Simulation summary

Calculations on a Ga atom (bonded to 4 O; 3.56 Å from the defect) at an O vacancy holding one H (charge -1; as H on metal; the missing O was bonded to 1 In and 2 Ga; nearest metals Ga at 1.8 Å, In at 2.1 Å, Ga at 2.1 Å, Ga at 3.4 Å and Ga at 3.6 Å) in a-InGaO (In:Ga = 1:5) with DFT-r2SCAN (remark: not checked against measurements; a learned potential made the glass; metals trap two of the electrons, and in HSE06 such forms are almost never as stable as charge +1; without the cell's charged background, about 0.2 eV higher per unit of positive charge; with the core hole its sign may differ) yield an initial-state Ga 1s binding-energy shift (relative to its element's mean in the defect-free film) of 0.28 eV and an initial-state Ga 1s binding-energy shift (relative to the same atom without the defect) of 0.32 eV. Calculations on a Ga atom (neighbours O at 1.92, 1.98, 2.00, 2.01 and 2.06 Å; H at 1.64 Å; nearest metal Ga at 2.74 Å; 1.64 Å from the defect) at interstitial H (charge -1; as H on metal; nearest metals Ga at 1.6 Å, Ga at 1.7 Å, Ga at 2.8 Å, Ga at 3.0 Å and Ga at 3.1 Å) in a-GaZnO (Ga:Zn = 5:1) with DFT-r2SCAN (remark: not checked against measurements; a learned potential made the glass; usually not the lowest form at this charge; without the cell's charged background, about 0.2 eV higher per unit of positive charge; with the core hole its sign may differ) yield an initial-state Ga 1s binding-energy shift (relative to its element's mean in the defect-free film) of -0.38 eV and an initial-state Ga 1s binding-energy shift (relative to the same atom without the defect) of -0.46 eV. Calculations on a Ga atom (bonded to 4 O; 3.25 Å from the defect) at an O vacancy with two H 3.4 and 5.8 Å away (charge +2; as one H on metal and a hydroxyl; the missing O was bonded to 2 Ga and 1 Zn; the metals nearest to the vacant site are Ga at 1.7 Å, Ga at 2.0 Å, Zn at 2.2 Å, Ga at 3.3 Å and Zn at 3.4 Å) in amorphous Ga-Zn oxide (Ga:Zn = 2:1) with DFT-r2SCAN (remark: not checked against measurements; a learned potential made the glass; includes a lasting rearrangement of the glass; without the cell's charged background, about 0.2 eV higher per unit of positive charge; with the core hole its sign may differ) yield an initial-state Ga 1s binding-energy shift (relative to its element's mean in the defect-free film) of 0.09 eV and an initial-state Ga 1s binding-energy shift (relative to the same atom without the defect) of 0.19 eV. With DFT-r2SCAN, we obtain for a Ga atom (neighbours O at 1.81, 1.84, 1.88 and 1.98 Å; nearest metal Zn at 2.82 Å; 2.61 Å from the defect) at interstitial H (charge +1; as a hydroxyl; nearest metals Ga at 2.5 Å, Ga at 2.6 Å, Ga at 2.6 Å, Ga at 3.1 Å and Ga at 3.2 Å) in amorphous phase of In-Ga-Zn-O with 1:4:1 cation stoichiometry (remark: not checked against measurements; a learned potential made the glass; without the cell's charged background, about 0.2 eV higher per unit of positive charge; with the core hole its sign may differ) an initial-state Ga 1s binding-energy shift (relative to its element's mean in the defect-free film) of 0.55 eV and an initial-state Ga 1s binding-energy shift (relative to the same atom without the defect) of 0.56 eV.